Simulation summary

## tetragonal tungsten disilicide, ε = -3% along [100], all other strain components zero
LAK results
calculated electronic band gap: 0.00 eV
experiment: WSi2 (hexagonal, P6222): band gap = 0.4 eV (film, from temperature dependence of resistivity, resistivity versus temperature)

## wurtzite magnesium oxide
PBE results
calculated electronic band gap: 3.42 eV
experiment: MgO (rock-salt, Fm-3m): band gap = 7.8 eV (approximate)

## Al$_2$BiScO$_6$ in I-42m, external pressure of 2.5 GPa
GLLB-SC results
calculated electronic band gap: 4.97 eV

## HfPbSi$_3$O$_9$ in P-6c2
LDA results
calculated electronic band gap: 3.53 eV

## AlInPAs in R3m, +3% (0001) biaxial strain, out-of-plane dimension fixed
HSE06@PBE results
calculated electronic band gap: 1.27 eV

## SnSi4C5 in P3m1, at 3 GPa
GW (G₀W₀@PBE) results
calculated electronic band gap: 1.28 eV

## GeSiCSn in Pmn2$_1$, +2% [001] uniaxial strain
LDA results
calculated electronic band gap: 0.00 eV

## SnNbPb$_2$O$_6$ in P4/mmm, external pressure of 12 GPa
PBEsol results
calculated electronic band gap: 0.00 eV

## Ti$_2$BiKO$_6$ in Amm2
HSE06 results
calculated electronic band gap: 4.02 eV
experiment: K0.5Bi0.5TiO3 (alloy, P4mm): optical gap = 3.01 eV (ceramic, direct-gap Tauc plot, UV-visible Tauc plot)

## Cd$_6$STe$_5$ in Cm
HSE06@PBE results
calculated electronic band gap: 1.10 eV

## NbTa$_2$HfO$_8$ in Imm2, -1% [010] uniaxial strain
rev-vdW-DF2 results
calculated electronic band gap: 0.00 eV

## Al$_2$InAs$_3$ in P3m1
HSE06@PBE results
calculated electronic band gap: 1.58 eV

## SnGe$_3$S$_2$Se$_2$ in Imm2, external pressure of 2 GPa
HSE03 results
calculated electronic band gap: 0.41 eV

## YSc2In2N5 in Imm2, +2% biaxial strain in the (001) plane, other dimensions held
LDA results
calculated electronic band gap: 0.96 eV

## Ge$_9$Si in R3m, biaxial ε$_∥$ = -1.5%, (0001) plane
PBE results
calculated electronic band gap: 0.00 eV

## VZr in Pm-3m
PBE results
remark: not the ground state
calculated electronic band gap: 0.00 eV